Calculated properties

DFT-r2SCAN gives Mn2ZrO6 (Pbcn) a total magnetic moment per atom of 0.00 Bohr magnetons per atom.